Computed values

At the HSE06 level, Ir on the Zr site in monoclinic O2Zr (charge +1, spin 1, about C1 symmetry, nucleus: Zr with 7 O at 2.02 to 2.37 Å, 3.43 Å from the atom with the most spin) (remark: hardly checked against measurements for such a metal; the ground state is unsure; the isotropic part is numerically unsure by about 3 MHz; the isotropic part lacks core polarization) shows a smallest-magnitude principal value of the ⁹¹Zr hyperfine tensor of -4.07 MHz, an intermediate-magnitude principal value of the ⁹¹Zr hyperfine tensor of -4.41 MHz and a largest-magnitude principal value of the ⁹¹Zr hyperfine tensor of -6.50 MHz.